DFT results

r2SCAN+rVV10 predicts that a neutral vacancy on the Cd sublattice in monoclinic Hg$_2$CdS$_3$ (Cc) has a total magnetic moment change ΔM upon vacancy formation of 0.00 Bohr magnetons.